Computed values

| compound | space group | case | functional | remark | result |
|---|---|---|---|---|---|
| (10-10)-oriented Nb6FeAs2 surface | P-62m | film 6.1 angstroms in thickness | r²SCAN+rVV10 | - | mean density of states in a window of roughly ±0.2 eV centred on E_F 0.838 states/eV per atom |
| (111)-oriented Ni6BSn2 surface | Fm-3m | film 4.3 angstroms in thickness | DFT-r2SCAN | doubtful | mean density of states in a window of roughly ±0.2 eV centred on E_F 0.727 states/eV per atom |
| (111)-oriented CrCo3 surface | Pm-3m | film 8.0 angstroms in thickness | DFT-PBEsol | doubtful | mean density of states in a window of roughly ±0.2 eV centred on E_F 1.276 states/eV per atom; spin polarisation in the vicinity of the Fermi level -65.07 %; maximum site-projected spin moment 1.741 μB |
| (110)-oriented MgYPdAu surface | F-43m | film 4.8 angstroms in thickness | DFT-r2SCAN | - | mean density of states in a window of roughly ±0.2 eV centred on E_F 0.542 states/eV per atom |
| (10-10)-oriented Ti5V7 surface | P-3m1 | film 12.9 angstroms in thickness | DFT-PBEsol | - | mean density of states in a window of roughly ±0.2 eV centred on E_F 1.628 states/eV per atom |
| Zr2SSe2Te | Cm | - | TM | - | mean density of states in a window of roughly ±0.2 eV centred on E_F 0.081 states/eV per atom |
| (11-20)-oriented TaMoN2 surface | P-6m2 | film 7.2 angstroms in thickness | r²SCAN+SOC | - | mean density of states in a window of roughly ±0.2 eV centred on E_F 0.531 states/eV per atom |
| (001)-oriented ordered Hf0.6Ti0.4N surface | I4/mmm | film 11.0 angstroms in thickness | mBEEF | - | mean density of states in a window of roughly ±0.2 eV centred on E_F 0.434 states/eV per atom |